Q: What does r2SCAN+rVV10 give for Y5AgTe4(101) surface [I4/m, no. 87] (outermost layer Y, subsurface Te and Y)?
A: The work function is 2.93 eV.

Task: estimate the HSE06 result for Zn3Se2S(010) surface [Cc, no. 9] (outermost layer Zn2SeS, subsurface Zn2SeS, from the bulk band edges).
Answer: conduction band minimum below the vacuum level 3.72 eV

Q: What does r2SCAN+rVV10 give for C13H13AgN4O3S(010) surface [P-1, no. 2] (outermost layer H, subsurface 2 H and C, from the bulk band edges)?
A: The E_vac − E_VBM is 4.97 eV.

Task: estimate the r2SCAN+rVV10 result for AgInSeS(010) surface [Cc, no. 9] (outermost layer InSeS, subsurface Ag).
Answer: surface formation energy 0.52 J m⁻²

Q: What does r2SCAN with HSE06 band edges give for interstitial H in ZrP2S6 [P42/m] (in the growth that favours it most)?
A: The formation energy for EF in the middle of the band gap is 1.20 eV.

Q: What does r2SCAN give for NaTb(SO4)2·H2O(10-10) surface [P3_121, no. 152] (outermost layer O, subsurface 3 O, H (out of OH), half a plane of H, S, NaTbO, S, half a plane of H and OH, from the bulk band edges) (remark: 4f levels left out)?
A: The conduction band minimum below the vacuum level is 1.11 eV.

Q: What does r2SCAN give for the (001) surface of WNi4P16 [C2/c] (ending in P over P and NiP)?
A: The work function is 5.22 eV.

Q: What does r2SCAN+U give for a random alloy of Sr3V0.5Ru1.5O7 [I4/mmm]?
A: The average volume per atom is 13.0 Å^3/atom.

Task: estimate the r2SCAN result for Sc3Ir4Al(001) surface [Pmmm, no. 47] (outermost layer ScIr, subsurface ScIr and IrAl).
Answer: work function 4.28 eV

Q: What does r2SCAN give for BaCu(SeO3)2(010) surface [C2/c, no. 15] (outermost layer half a plane of O, subsurface half a plane of O and 2 O, from the bulk band edges)?
A: The conduction band minimum below the vacuum level is 3.69 eV.

Task: estimate the RPA+ on r2SCAN's orbitals result for Cu hopping between interstitial positions in La2O3 (hexagonal, q=+1) (remark: this method missed its lab check).
Answer: migration energy within the (0 0 1) plane 0.48 eV

Q: What does HSE06 give for a pair made of S incorporated on the O sublattice and F incorporated on the O sublattice in m-HfO2 (remark: F_O–S_O(+5) may not be converged; a level of F_O–S_O may be missing)?
A: The (5+/3+) transition level above the valence band is 1.23 eV and the (5+/3+) transition level below the conduction band is 4.46 eV.

Task: estimate the r2SCAN+rVV10 with HSE06 band edges result for N on O's site in Sb2S6O21 [P-1] (site 2i at 0.38 0.09 0.09).
Answer: 0–0 transition energy for electron capture starting from charge state 0 4.57 eV, Franck–Condon shift for electron capture at charge 0 1.88 eV, avg. phonon energy (e⁻ capture at q = 0) 81 meV, classical electron capture barrier for charge state 0 0.97 eV, emission peak energy for radiative electron capture in charge state 0 2.69 eV and spectral width of the emission at T = 300 K (e⁻ capture, initial q = 0) 0.96 eV

Task: estimate the r2SCAN result for C14 YOs2(0001) surface (outermost layer half a plane of Os, subsurface Y).
Answer: direction-averaged surface stress (tensile positive) 0.2 N/m

Task: estimate the r2SCAN+U result for KNaFeSi4O10(010) surface [P-1, no. 2] (outermost layer O (out of 3 O), subsurface Si, 2 O (out of 3 O) and KO2).
Answer: sphere-integrated magnetisation of the outermost iron atoms 3.32 μ_B

Q: What does r2SCAN give for the (100) surface of β-SbO2 [C2/c] (ending in half a plane of Sb over O)?
A: The surface relaxation Δz of the outer Sb atoms (relative to the slab center, outward positive) is -0.70 Å.

Q: What does HSE06 give for B incorporated on the N sublattice in sinoite (Si2ON2) (remark: further charges may be stable)?
A: The (-/2-) double acceptor level above the valence band is 5.11 eV and the (-/2-) double acceptor level below the conduction band is 1.47 eV.

Task: estimate the r2SCAN with HSE06 band edges result for interstitial H in Hf2Pd2AlSb [I-42d, no. 122] (in the growth that favours it most) (remark: further charges may be stable).
Answer: formation energy in the +1 charge state with the Fermi level at the valence band maximum 0.69 eV and formation energy in the -1 charge state with the Fermi level at the valence band maximum 2.01 eV

Q: What does r2SCAN+rVV10 with HSE06 band edges give for S incorporated on the O sublattice in C15H10CdO6 [P2/c, no. 13] (site 4g at 0.15 0.13 0.43)?
A: The (+/0) donor level above the valence band is 0.63 eV and the (+/0) donor level below the conduction band is 2.68 eV.

Task: estimate the r2SCAN result for PrIrP(112) surface [I4_1md, no. 109] (outermost layer P, subsurface Pr).
Answer: work function 3.54 eV

Task: estimate the r2SCAN with HSE06 band edges result for Zn3SeS2 [Cc, no. 9].
Answer: p-type pinning energy E_pin(p) − E_VBM -0.32 eV and n-type doping limit below the CBM 0.03 eV

Q: What does r2SCAN+rVV10 give for AuMo6Te6 [C2/m, no. 12]?
A: The computed monolayer band gap is 0.00 eV.

Q: What does r2SCAN give for the (111) surface of Cu7Si [Fm-3m] (ending in Cu3Si over 4 Cu)?
A: The work function is 4.87 eV.

Task: estimate the HSE06 result for a pair made of Zn incorporated on the Al sublattice and C incorporated on the Al sublattice in corundum (Al2O3) (remark: C_Al–Zn_Al(-6) has rearranged away from the named sites; the host may rearrange around C_Al–Zn_Al(-6); C_Al–Zn_Al(-6) may not be converged).
Answer: magnetic moment (q = -6) 0 μ_B